Mg2SnSiN4 [I-4] / PBE+D3 / electron band mass: 0.25 m_e
Bi2SSeTe [R3m] / r2SCAN meta-GGA / electron band mass: 0.13 m_e
ordered Mg$_{0.25}$Zn$_{0.75}$Se [P$\bar{4}$3m] / GGA-PBEsol / electron band mass: 0.11 m_e
ScHgGaO4 [R3m] / DFT-LDA / electron band mass: 0.29 m_e
SnGeSi$_{4}$O$_{12}$ [C2] / TPSS / electron band mass: 0.65 m_e
Bi4Se3S3 [P2/m] / r²SCAN+D4 / electron band mass: 0.20 m_e
Hf2PbSi3N8 [C2] / GGA-PBE / electron band mass: 0.46 m_e
SnSi$_{11}$ (tin silicide) [C2] / DFT-LDA (remark: doubtful: it relaxed to a cell whose proportions differ from the given one's by over 8%) / electron band mass: 0.35 m_e
4H-GaSe, sheet, 4 layers / DFT-LDA / electron band mass: 0.12 m_e
InGaSe2 [P3m1] / DFT-LDA (remark: doubtful: the gap is so narrow that the bands may be inverted) / electron band mass: 0.06 m_e
Ga4TeSeS2, sheet / GLLB-SC / electron band mass: 0.33 m_e
Cs$_{3}$P$_{2}$Br$_{7}$Cl$_{2}$ [Cm] / r2SCAN meta-GGA (remark: doubtful) / electron band mass: 0.46 m_e
ordered Cd$_{0.5}$Zn$_{0.5}$Cl$_{2}$ [C2/m] / PBE+D3(BJ) / electron band mass: 0.37 m_e
pyrite-type SnO$_{2}$ [Pa$\bar{3}$] / GGA-PBE / electron band mass: 0.11 m_e [observed: SnO2 (P42/mnm): electron mass 0.3 m_e (density-of-states)]
GaIn$_{5}$As$_{2}$P$_{4}$ [Pm] / DFT-LDA (remark: doubtful: the gap is so narrow that the bands may be inverted) / electron band mass: 0.03 m_e
ordered Na$_{0.5}$Li$_{1.5}$CO$_{3}$ [C2/m] / GGA-PBEsol / electron band mass: 0.80 m_e
beta-ZrNCl, sheet, 2 layers / DFT-LDA / electron band mass: 0.58 m_e
K2MgZnF6 [Fm-3m] / r²SCAN+D3(BJ) / electron band mass: 0.53 m_e
GeBi2Te4 [R3m] / GGA-PBE / electron band mass: 0.12 m_e
MgTa$_{2}$O$_{6}$ (magnesium tantalum oxide) [Amm2] / GGA-PBEsol (remark: doubtful) / electron band mass: 1.43 m_e
V$_{4}$Fe$_{4}$BiSb$_{3}$ (vanadium iron bismuth antimonide) [P$\bar{4}$3m] / r2SCAN meta-GGA / electron band mass: 0.60 m_e
ordered W$_{0.5}$Mo$_{0.5}$O$_{2}$ [Cm] / r²SCAN+rVV10 (remark: doubtful) / electron band mass: 0.64 m_e
SnSb2Se2Te2, sheet / GGA-PBE / electron band mass: 0.10 m_e
rhombohedral InSe, sheet, 1 layer / DFT-LDA / electron band mass: 0.16 m_e
PbGeO$_{3}$ [C2/m] / GGA-PBEsol / electron band mass: 0.61 m_e
AlB$_{5}$O [C2/m] / r2SCAN meta-GGA / electron band mass: 0.36 m_e
BiTeI [P3m1], sheet, 1 layer / DFT-LDA / electron band mass: 0.16 m_e
ordered Hf$_{0.5}$Ti$_{0.5}$NCl [P2$_{1}$/m] / PBE+D3(BJ) (remark: doubtful) / electron band mass: 0.53 m_e
H4MgCdO4 [C2/m] / DFT-LDA / electron band mass: 0.36 m_e
ordered Na$_{0.5}$Li$_{0.5}$S [C2/m] / GGA-PBE / electron band mass: 0.55 m_e
La$_{4}$ScIn$_{3}$O$_{12}$ (lanthanum scandium indium oxide) [P$\bar{1}$] / GGA-PBE / electron band mass: 0.53 m_e
Cd$_{3}$Br$_{2}$Cl$_{4}$ [P$\bar{1}$] / PBE+D3(BJ) / electron band mass: 0.34 m_e